DFT-PBEsol predicts that Cd4ZnSeTe4 (Cm) has an aggregate shear-wave velocity VS of 1.654 km/s and an elastic Debye temperature θD of 175.0 K.
hybrid DFT (HSE06) predicts that Ru incorporated on the Ge sublattice (RuGe) in GeO8Zr3 (I-42m) (1 in 4) has a theoretical largest gap near EF of 3.205 eV and a theoretical ε(lowest unoccupied) − ε(highest occupied) of 3.205 eV.